Simulation summary

Task: estimate the DFT-PBEsol result for TiHf₂N in Cmmm.
Answer: volume 16.1 A^3/atom

Task: estimate the DFT-HSE06 result for NiScF₆ in R3̄.
Answer: volume 14.1 A^3/atom